triclinic AgCu2GeF8 (space group P-1) by r2SCAN+U -> mean Bader basin volume (Ag) 20.4 Å³, mean Bader basin volume (Cu) 11.9 Å³, mean Bader basin volume (Ge) 5.5 Å³, mean Bader basin volume (F) 13.4 Å³
trigonal Nb3VSn2C2 (space group P3m1) by DFT (r2SCAN) -> mean Bader basin volume (Nb) 13.8 Å³, mean Bader basin volume (V) 9.9 Å³, mean Bader basin volume (Sn) 24.0 Å³, mean Bader basin volume (C) 11.6 Å³